{"compound": "gaseous PH2I", "system": "name: iodophosphine", "method": "binary-encounter-Bethe (BEB) theory on Hartree-Fock orbitals with an ωB97M-V threshold", "remark": "not checked against measurements", "total electron-impact ionization cross section at 10 eV [Å²]": 0.155, "total electron-impact ionization cross section at 12 eV [Å²]": 1.05, "total electron-impact ionization cross section at 15 eV [Å²]": 2.75, "total electron-impact ionization cross section at 20 eV [Å²]": 5.28, "total electron-impact ionization cross section at 30 eV [Å²]": 8.11, "total electron-impact ionization cross section at 50 eV [Å²]": 9.71}
{"compound": "gaseous Si(GeH3)(OMe)3", "system": "name: (germyl)trimethoxysilane", "method": "binary-encounter-Bethe (BEB) theory on Hartree-Fock orbitals with an ωB97M-V threshold", "remark": "not checked against measurements", "total electron-impact ionization cross section at 10 eV [Å²]": 0.0534, "total electron-impact ionization cross section at 12 eV [Å²]": 0.370, "total electron-impact ionization cross section at 15 eV [Å²]": 1.93, "total electron-impact ionization cross section at 20 eV [Å²]": 5.61, "total electron-impact ionization cross section at 30 eV [Å²]": 11.9, "total electron-impact ionization cross section at 50 eV [Å²]": 17.5}
{"compound": "gaseous Co(OAc)2", "system": "name: bis(acetato)cobalt", "method": "binary-encounter-Bethe (BEB) theory on Hartree-Fock orbitals with an ωB97M-V threshold", "remark": "not checked against measurements; its ionization threshold is unsure; Hartree-Fock's electronic state may differ from DFT's", "total electron-impact ionization cross section at 10 eV [Å²]": 0.0312, "total electron-impact ionization cross section at 12 eV [Å²]": 0.278, "total electron-impact ionization cross section at 15 eV [Å²]": 1.04, "total electron-impact ionization cross section at 20 eV [Å²]": 3.69, "total electron-impact ionization cross section at 30 eV [Å²]": 8.74, "total electron-impact ionization cross section at 50 eV [Å²]": 13.8}
{"compound": "gaseous AlBr3(py)", "system": "name: tribromo(pyridine)aluminium", "method": "binary-encounter-Bethe (BEB) theory on Hartree-Fock orbitals with an ωB97M-V threshold", "remark": "not checked against measurements", "total electron-impact ionization cross section at 10 eV [Å²]": 0.0544, "total electron-impact ionization cross section at 12 eV [Å²]": 1.27, "total electron-impact ionization cross section at 15 eV [Å²]": 5.01, "total electron-impact ionization cross section at 20 eV [Å²]": 10.8, "total electron-impact ionization cross section at 30 eV [Å²]": 18.6, "total electron-impact ionization cross section at 50 eV [Å²]": 24.6}
{"compound": "gaseous AsHF", "system": "name: fluorohydridoarsenic", "method": "binary-encounter-Bethe (BEB) theory on Hartree-Fock orbitals with an ωB97M-V threshold", "remark": "not checked against measurements", "total electron-impact ionization cross section at 10 eV [Å²]": 0.0764, "total electron-impact ionization cross section at 12 eV [Å²]": 0.312, "total electron-impact ionization cross section at 15 eV [Å²]": 0.901, "total electron-impact ionization cross section at 20 eV [Å²]": 1.85, "total electron-impact ionization cross section at 30 eV [Å²]": 3.34, "total electron-impact ionization cross section at 50 eV [Å²]": 4.55}
{"compound": "gaseous SiH2=NH", "system": "name: silanimine", "method": "binary-encounter-Bethe (BEB) theory on Hartree-Fock orbitals with an ωB97M-V threshold", "remark": "not checked against measurements", "total electron-impact ionization cross section at 10 eV [Å²]": 0.0167, "total electron-impact ionization cross section at 12 eV [Å²]": 0.399, "total electron-impact ionization cross section at 15 eV [Å²]": 1.15, "total electron-impact ionization cross section at 20 eV [Å²]": 2.58, "total electron-impact ionization cross section at 30 eV [Å²]": 4.59, "total electron-impact ionization cross section at 50 eV [Å²]": 6.07}
{"compound": "gaseous BEt", "system": "name: ethylboron", "method": "binary-encounter-Bethe (BEB) theory on Hartree-Fock orbitals with an ωB97M-V threshold", "remark": "not checked against measurements", "total electron-impact ionization cross section at 10 eV [Å²]": 0.311, "total electron-impact ionization cross section at 12 eV [Å²]": 0.752, "total electron-impact ionization cross section at 15 eV [Å²]": 1.41, "total electron-impact ionization cross section at 20 eV [Å²]": 3.08, "total electron-impact ionization cross section at 30 eV [Å²]": 5.49, "total electron-impact ionization cross section at 50 eV [Å²]": 7.39}
{"compound": "gaseous ZnEt(SiMe3)", "system": "name: ethyl(trimethylsilyl)zinc", "method": "binary-encounter-Bethe (BEB) theory on Hartree-Fock orbitals with an ωB97M-V threshold", "remark": "not checked against measurements", "total electron-impact ionization cross section at 10 eV [Å²]": 0.513, "total electron-impact ionization cross section at 12 eV [Å²]": 1.25, "total electron-impact ionization cross section at 15 eV [Å²]": 3.20, "total electron-impact ionization cross section at 20 eV [Å²]": 8.07, "total electron-impact ionization cross section at 30 eV [Å²]": 14.8, "total electron-impact ionization cross section at 50 eV [Å²]": 20.0}
{"compound": "gaseous Rh(thd)(CO)2", "system": "name: dicarbonyl(2,2,6,6-tetramethyl-3,5-heptanedionato)rhodium", "method": "binary-encounter-Bethe (BEB) theory on Hartree-Fock orbitals with an ωB97M-V threshold", "remark": "not checked against measurements; Hartree-Fock's electronic state may differ from DFT's", "total electron-impact ionization cross section at 10 eV [Å²]": 0.351, "total electron-impact ionization cross section at 12 eV [Å²]": 1.09, "total electron-impact ionization cross section at 15 eV [Å²]": 3.59, "total electron-impact ionization cross section at 20 eV [Å²]": 10.8, "total electron-impact ionization cross section at 30 eV [Å²]": 23.2, "total electron-impact ionization cross section at 50 eV [Å²]": 34.7}
{"compound": "gaseous RuBr3", "system": "name: ruthenium tribromide", "method": "binary-encounter-Bethe (BEB) theory on Hartree-Fock orbitals with an ωB97M-V threshold", "remark": "not checked against measurements; Hartree-Fock's electronic state may differ from DFT's", "total electron-impact ionization cross section at 10 eV [Å²]": 0.165, "total electron-impact ionization cross section at 12 eV [Å²]": 0.825, "total electron-impact ionization cross section at 15 eV [Å²]": 3.29, "total electron-impact ionization cross section at 20 eV [Å²]": 7.29, "total electron-impact ionization cross section at 30 eV [Å²]": 12.1, "total electron-impact ionization cross section at 50 eV [Å²]": 15.5}
{"compound": "gaseous ScEtCl2", "system": "name: dichloro(ethyl)scandium", "method": "binary-encounter-Bethe (BEB) theory on Hartree-Fock orbitals with an ωB97M-V threshold", "remark": "not checked against measurements; Hartree-Fock's electronic state may differ from DFT's", "total electron-impact ionization cross section at 10 eV [Å²]": 0.0850, "total electron-impact ionization cross section at 12 eV [Å²]": 0.380, "total electron-impact ionization cross section at 15 eV [Å²]": 2.10, "total electron-impact ionization cross section at 20 eV [Å²]": 5.70, "total electron-impact ionization cross section at 30 eV [Å²]": 10.5, "total electron-impact ionization cross section at 50 eV [Å²]": 14.2}
{"compound": "gaseous OsOF", "system": "name: fluorooxoosmium", "method": "binary-encounter-Bethe (BEB) theory on Hartree-Fock orbitals with an ωB97M-V threshold", "remark": "not checked against measurements; its ionization threshold is unsure; Hartree-Fock's electronic state may differ from DFT's", "total electron-impact ionization cross section at 10 eV [Å²]": 0.0294, "total electron-impact ionization cross section at 12 eV [Å²]": 0.236, "total electron-impact ionization cross section at 15 eV [Å²]": 0.838, "total electron-impact ionization cross section at 20 eV [Å²]": 2.13, "total electron-impact ionization cross section at 30 eV [Å²]": 4.31, "total electron-impact ionization cross section at 50 eV [Å²]": 6.26}
{"compound": "gaseous SFBr", "system": "name: bromofluorosulfur", "method": "binary-encounter-Bethe (BEB) theory on Hartree-Fock orbitals with an ωB97M-V threshold", "remark": "not checked against measurements", "total electron-impact ionization cross section at 10 eV [Å²]": 0.0564, "total electron-impact ionization cross section at 12 eV [Å²]": 0.390, "total electron-impact ionization cross section at 15 eV [Å²]": 1.30, "total electron-impact ionization cross section at 20 eV [Å²]": 2.96, "total electron-impact ionization cross section at 30 eV [Å²]": 5.36, "total electron-impact ionization cross section at 50 eV [Å²]": 7.35}
{"compound": "gaseous EtC≡CEt", "system": "name: 3-hexyne", "method": "binary-encounter-Bethe (BEB) theory on Hartree-Fock orbitals with an ωB97M-V threshold", "remark": "not checked against measurements", "total electron-impact ionization cross section at 10 eV [Å²]": 0.242, "total electron-impact ionization cross section at 12 eV [Å²]": 0.907, "total electron-impact ionization cross section at 15 eV [Å²]": 2.08, "total electron-impact ionization cross section at 20 eV [Å²]": 5.26, "total electron-impact ionization cross section at 30 eV [Å²]": 10.0, "total electron-impact ionization cross section at 50 eV [Å²]": 14.1}
{"compound": "gaseous GaCl2(NC4H8)", "system": "name: dichloro(pyrrolidino)gallium", "method": "binary-encounter-Bethe (BEB) theory on Hartree-Fock orbitals with an ωB97M-V threshold", "remark": "not checked against measurements", "total electron-impact ionization cross section at 10 eV [Å²]": 0.206, "total electron-impact ionization cross section at 12 eV [Å²]": 0.517, "total electron-impact ionization cross section at 15 eV [Å²]": 2.29, "total electron-impact ionization cross section at 20 eV [Å²]": 6.71, "total electron-impact ionization cross section at 30 eV [Å²]": 13.2, "total electron-impact ionization cross section at 50 eV [Å²]": 18.8}
{"compound": "gaseous MoO2F", "system": "name: fluorodioxomolybdenum", "method": "binary-encounter-Bethe (BEB) theory on Hartree-Fock orbitals with an ωB97M-V threshold", "remark": "not checked against measurements; Hartree-Fock's electronic state may differ from DFT's", "total electron-impact ionization cross section at 10 eV [Å²]": 0.00321, "total electron-impact ionization cross section at 12 eV [Å²]": 0.107, "total electron-impact ionization cross section at 15 eV [Å²]": 0.376, "total electron-impact ionization cross section at 20 eV [Å²]": 1.46, "total electron-impact ionization cross section at 30 eV [Å²]": 3.67, "total electron-impact ionization cross section at 50 eV [Å²]": 5.86}
{"compound": "gaseous SbF", "system": "name: antimony monofluoride", "method": "binary-encounter-Bethe (BEB) theory on Hartree-Fock orbitals with an ωB97M-V threshold", "remark": "not checked against measurements", "total electron-impact ionization cross section at 10 eV [Å²]": 0.401, "total electron-impact ionization cross section at 12 eV [Å²]": 0.960, "total electron-impact ionization cross section at 15 eV [Å²]": 1.69, "total electron-impact ionization cross section at 20 eV [Å²]": 2.79, "total electron-impact ionization cross section at 30 eV [Å²]": 4.28, "total electron-impact ionization cross section at 50 eV [Å²]": 5.26}
{"compound": "gaseous NiHI", "system": "name: hydridoiodonickel", "method": "binary-encounter-Bethe (BEB) theory on Hartree-Fock orbitals with an ωB97M-V threshold", "remark": "not checked against measurements; Hartree-Fock's electronic state may differ from DFT's", "total electron-impact ionization cross section at 10 eV [Å²]": 0.205, "total electron-impact ionization cross section at 12 eV [Å²]": 1.25, "total electron-impact ionization cross section at 15 eV [Å²]": 3.01, "total electron-impact ionization cross section at 20 eV [Å²]": 5.21, "total electron-impact ionization cross section at 30 eV [Å²]": 7.65, "total electron-impact ionization cross section at 50 eV [Å²]": 9.03}
{"compound": "gaseous CoI3", "system": "name: cobalt triiodide", "method": "binary-encounter-Bethe (BEB) theory on Hartree-Fock orbitals with an ωB97M-V threshold", "remark": "not checked against measurements; Hartree-Fock's electronic state may differ from DFT's", "total electron-impact ionization cross section at 10 eV [Å²]": 0.153, "total electron-impact ionization cross section at 12 eV [Å²]": 1.40, "total electron-impact ionization cross section at 15 eV [Å²]": 4.80, "total electron-impact ionization cross section at 20 eV [Å²]": 9.35, "total electron-impact ionization cross section at 30 eV [Å²]": 14.2, "total electron-impact ionization cross section at 50 eV [Å²]": 17.1}
{"compound": "gaseous WO", "system": "name: tungsten monoxide", "method": "binary-encounter-Bethe (BEB) theory on Hartree-Fock orbitals with an ωB97M-V threshold", "remark": "not checked against measurements; Hartree-Fock's electronic state may differ from DFT's; a ground state's spin is unsure", "total electron-impact ionization cross section at 10 eV [Å²]": 0.419, "total electron-impact ionization cross section at 12 eV [Å²]": 0.988, "total electron-impact ionization cross section at 15 eV [Å²]": 1.89, "total electron-impact ionization cross section at 20 eV [Å²]": 3.36, "total electron-impact ionization cross section at 30 eV [Å²]": 5.08, "total electron-impact ionization cross section at 50 eV [Å²]": 6.20}
{"compound": "gaseous Cu(OH)(dmap)", "system": "name: (1-dimethylamino-2-propoxo)(hydroxo)copper", "method": "binary-encounter-Bethe (BEB) theory on Hartree-Fock orbitals with an ωB97M-V threshold", "remark": "not checked against measurements; Hartree-Fock's electronic state may differ from DFT's", "total electron-impact ionization cross section at 10 eV [Å²]": 0.186, "total electron-impact ionization cross section at 12 eV [Å²]": 0.551, "total electron-impact ionization cross section at 15 eV [Å²]": 1.85, "total electron-impact ionization cross section at 20 eV [Å²]": 5.51, "total electron-impact ionization cross section at 30 eV [Å²]": 11.6, "total electron-impact ionization cross section at 50 eV [Å²]": 17.6}
{"compound": "gaseous SeF", "system": "name: selenium monofluoride", "method": "binary-encounter-Bethe (BEB) theory on Hartree-Fock orbitals with an ωB97M-V threshold", "remark": "not checked against measurements", "total electron-impact ionization cross section at 10 eV [Å²]": 0.00844, "total electron-impact ionization cross section at 12 eV [Å²]": 0.305, "total electron-impact ionization cross section at 15 eV [Å²]": 0.893, "total electron-impact ionization cross section at 20 eV [Å²]": 1.77, "total electron-impact ionization cross section at 30 eV [Å²]": 3.16, "total electron-impact ionization cross section at 50 eV [Å²]": 4.32}
{"compound": "gaseous YH3", "system": "name: yttrium trihydride", "method": "binary-encounter-Bethe (BEB) theory on Hartree-Fock orbitals with an ωB97M-V threshold", "remark": "not checked against measurements; Hartree-Fock's electronic state may differ from DFT's", "total electron-impact ionization cross section at 10 eV [Å²]": 0.166, "total electron-impact ionization cross section at 12 eV [Å²]": 1.16, "total electron-impact ionization cross section at 15 eV [Å²]": 2.74, "total electron-impact ionization cross section at 20 eV [Å²]": 4.56, "total electron-impact ionization cross section at 30 eV [Å²]": 6.22, "total electron-impact ionization cross section at 50 eV [Å²]": 6.95}
{"compound": "gaseous PH2(OEt)", "system": "name: ethoxyphosphine", "method": "binary-encounter-Bethe (BEB) theory on Hartree-Fock orbitals with an ωB97M-V threshold", "remark": "not checked against measurements", "total electron-impact ionization cross section at 10 eV [Å²]": 0.0181, "total electron-impact ionization cross section at 12 eV [Å²]": 0.377, "total electron-impact ionization cross section at 15 eV [Å²]": 1.26, "total electron-impact ionization cross section at 20 eV [Å²]": 3.47, "total electron-impact ionization cross section at 30 eV [Å²]": 6.95, "total electron-impact ionization cross section at 50 eV [Å²]": 9.90}
{"compound": "gaseous MoCl", "system": "name: molybdenum monochloride", "method": "binary-encounter-Bethe (BEB) theory on Hartree-Fock orbitals with an ωB97M-V threshold", "remark": "not checked against measurements; Hartree-Fock's electronic state may differ from DFT's", "total electron-impact ionization cross section at 10 eV [Å²]": 0.293, "total electron-impact ionization cross section at 12 eV [Å²]": 0.973, "total electron-impact ionization cross section at 15 eV [Å²]": 2.63, "total electron-impact ionization cross section at 20 eV [Å²]": 4.88, "total electron-impact ionization cross section at 30 eV [Å²]": 7.37, "total electron-impact ionization cross section at 50 eV [Å²]": 9.00}
{"compound": "gaseous TaMe5", "system": "name: pentamethyltantalum", "method": "binary-encounter-Bethe (BEB) theory on Hartree-Fock orbitals with an ωB97M-V threshold", "remark": "not checked against measurements; Hartree-Fock's electronic state may differ from DFT's", "total electron-impact ionization cross section at 10 eV [Å²]": 0.350, "total electron-impact ionization cross section at 12 eV [Å²]": 1.13, "total electron-impact ionization cross section at 15 eV [Å²]": 3.05, "total electron-impact ionization cross section at 20 eV [Å²]": 8.01, "total electron-impact ionization cross section at 30 eV [Å²]": 14.6, "total electron-impact ionization cross section at 50 eV [Å²]": 19.6}
{"compound": "gaseous ZrCl4(PMe3)", "system": "name: tetrachloro(trimethylphosphine)zirconium", "method": "binary-encounter-Bethe (BEB) theory on Hartree-Fock orbitals with an ωB97M-V threshold", "remark": "not checked against measurements; Hartree-Fock's electronic state may differ from DFT's", "total electron-impact ionization cross section at 10 eV [Å²]": 0.0947, "total electron-impact ionization cross section at 12 eV [Å²]": 0.468, "total electron-impact ionization cross section at 15 eV [Å²]": 2.95, "total electron-impact ionization cross section at 20 eV [Å²]": 9.46, "total electron-impact ionization cross section at 30 eV [Å²]": 18.4, "total electron-impact ionization cross section at 50 eV [Å²]": 25.7}
{"compound": "gaseous MgH(vinyl)", "system": "name: hydrido(vinyl)magnesium", "method": "binary-encounter-Bethe (BEB) theory on Hartree-Fock orbitals with an ωB97M-V threshold", "remark": "not checked against measurements", "total electron-impact ionization cross section at 10 eV [Å²]": 0.141, "total electron-impact ionization cross section at 12 eV [Å²]": 0.957, "total electron-impact ionization cross section at 15 eV [Å²]": 2.36, "total electron-impact ionization cross section at 20 eV [Å²]": 4.42, "total electron-impact ionization cross section at 30 eV [Å²]": 6.95, "total electron-impact ionization cross section at 50 eV [Å²]": 8.55}
{"compound": "gaseous GeMeEt", "system": "name: ethyl(methyl)germanium", "method": "binary-encounter-Bethe (BEB) theory on Hartree-Fock orbitals with an ωB97M-V threshold", "remark": "not checked against measurements", "total electron-impact ionization cross section at 10 eV [Å²]": 0.587, "total electron-impact ionization cross section at 12 eV [Å²]": 1.34, "total electron-impact ionization cross section at 15 eV [Å²]": 2.59, "total electron-impact ionization cross section at 20 eV [Å²]": 5.50, "total electron-impact ionization cross section at 30 eV [Å²]": 9.41, "total electron-impact ionization cross section at 50 eV [Å²]": 12.3}
{"compound": "gaseous 1-C4H8", "system": "name: 1-butene", "method": "binary-encounter-Bethe (BEB) theory on Hartree-Fock orbitals with an ωB97M-V threshold", "remark": "not checked against measurements", "total electron-impact ionization cross section at 10 eV [Å²]": 0.0511, "total electron-impact ionization cross section at 12 eV [Å²]": 0.374, "total electron-impact ionization cross section at 15 eV [Å²]": 1.17, "total electron-impact ionization cross section at 20 eV [Å²]": 3.30, "total electron-impact ionization cross section at 30 eV [Å²]": 6.70, "total electron-impact ionization cross section at 50 eV [Å²]": 9.58}
{"compound": "gaseous TiH3", "system": "name: titanium trihydride", "method": "binary-encounter-Bethe (BEB) theory on Hartree-Fock orbitals with an ωB97M-V threshold", "remark": "not checked against measurements; Hartree-Fock's electronic state may differ from DFT's; may be too high, from the shift of the highest orbital", "total electron-impact ionization cross section at 10 eV [Å²]": 0.591, "total electron-impact ionization cross section at 12 eV [Å²]": 1.59, "total electron-impact ionization cross section at 15 eV [Å²]": 2.98, "total electron-impact ionization cross section at 20 eV [Å²]": 4.69, "total electron-impact ionization cross section at 30 eV [Å²]": 6.37, "total electron-impact ionization cross section at 50 eV [Å²]": 7.11}
{"compound": "gaseous AlBr3(NCMe)", "system": "name: (acetonitrile)tribromoaluminium", "method": "binary-encounter-Bethe (BEB) theory on Hartree-Fock orbitals with an ωB97M-V threshold", "remark": "not checked against measurements", "total electron-impact ionization cross section at 10 eV [Å²]": 0.0533, "total electron-impact ionization cross section at 12 eV [Å²]": 1.21, "total electron-impact ionization cross section at 15 eV [Å²]": 4.45, "total electron-impact ionization cross section at 20 eV [Å²]": 9.37, "total electron-impact ionization cross section at 30 eV [Å²]": 15.6, "total electron-impact ionization cross section at 50 eV [Å²]": 20.0}